Computed values

Within r²SCAN+rVV10, monoclinic (P21/c) Hf0.5Zr0.5O2 with Y on 12.5% of the cation sites, Ge on 6.25% of the cation sites and compensating vacancies on 3.12% of the O sites (stress-free, one quasi-random Hf13Zr13Y4Ge2O62 cell) (remark: not checked against measurements) is found to have a Hill bulk modulus, B_H of 154 GPa and a shear modulus (Voigt–Reuss–Hill average) of 84 GPa. tetragonal KNb4O6 (potassium niobium oxide) in P4/mmm (r²SCAN geometry) was studied in r²SCAN + Boltzmann transport with a constant mean free path (remark: this method missed its lab check), where its Hall carrier concentration n_H at 295 K (from the magnitude of the mean R_H) equals 3.52 ×10²² cm⁻³ and its μ_H(295 K) per nm of mean free path equals 0.889 cm² V⁻¹ s⁻¹. The etch step (*Si)2SiCl2 + H(g) → (*Si)SiHCl2 + *Si• (H• breaking the Si-Si back bond; once the site has reacted with 1 Cl2) on (2×1) Si(100) with Cl on every dimer atom, one each (surface area of 1.18 nm² per cell) was studied in RPBE//r²SCAN+rVV10 (remark: not checked against measurements; includes the strain of a crowded layer), where its initial-state adsorption energy E_ads (negative values indicate binding) equals -0.01 eV and its E(product) − E(separated reactants) equals -2.21 eV. Within r²SCAN+rVV10, monoclinic Hf0.5Zr0.5O2 (P21/c) alloyed with Si at 6.25% of the metal sites (in-plane lattice fixed to the polar phase's (001) plane at +3% biaxial strain, most stable orientation of this phase, one Hf15Zr15Si2O64 special quasirandom structure) is found to have a Si effective coordination number of 4.0, an average bond length of Si of 1.670 Å, a Hf effective coordination number of 6.4, an average bond length of Hf of 2.125 Å, a Zr effective coordination number of 6.4 and an average bond length of Zr of 2.140 Å. Within LAK on r²SCAN geometries, a Ga atom (neighbours O at 1.81, 1.82 and 1.84 Å; H at 1.65 Å; nearest metal In at 3.10 Å; 1.65 Å from the defect) at an O vacancy holding one H (charge +1; as H on metal; the missing O was bonded to 1 In, 1 Ga and 1 Zn; nearest metals Ga at 1.8 Å, In at 2.0 Å, Zn at 2.8 Å, In at 3.4 Å and Zn at 3.7 Å) in amorphous In-Ga-Zn oxide (In:Ga:Zn = 5:1:6) (remark: such values missed their lab check; a learned potential made the glass) is found to have a gallium-71 quadrupolar coupling C_Q of 13.7 MHz and a quadrupolar asymmetry parameter η_Q of 0.81. Within r²SCAN+rVV10//rev-vdW-DF2, the reaction Ta(N(CH3)2)3(NH3)* → Ta(N(CH3)2)3(NH2)* + H* on N-terminated ε-TaN(10-11) (remark: this method puts whole depositions too far uphill) is found to have a ΔE_rxn (species adsorbed separately) of -1.84 eV. Ir(cyclo[CH2CHCHCHCHCH])(MeCp) adsorbed on Ir(211) was studied in r²SCAN+rVV10//rev-vdW-DF2 (remark: the same calculation in rev-vdW-DF2 missed its lab check; a pose with a barely broken bond is lower; some starts fell apart, so it may be short-lived), where its formation energy E_f with respect to solid iridium and gaseous CH4 and H2 equals 9.10 eV. the second transition state in the aqueous cleavage of the Si-O bond of Si(OH)-O at a bridgehead of the cage Si(OSiH2O)3SiH (a cluster model of SiO2) by H3PO4 (3 further explicit waters, etchant at 1 mol/L, associative path; at this point: Si-O breaks and H transfer) was studied in ωB97M-V/SMD//B3LYP-D4, where its Si–O(leaving group) Wiberg bond index equals 0.40, its intrinsic atomic orbital (IAO) charge on the Si center equals 1.87 e and its net atomic charge of the leaving O from IAO population analysis equals -0.91 e.